DFT results

DFT (PBE) gives ErFe₂Co₂B (erbium iron cobalt boride) (No. 35) a formation enthalpy of -0.28 eV per atom.
DFT (PBEsol) predicts that SnPbSTe (No. 160) has a formation enthalpy of -0.25 eV per atom.